We ran MACE-MPA-0+D3(BJ) (machine-learned potential) on ZnZrO3 (space group R3c) and found that its volume is 12.0 Å³/atom.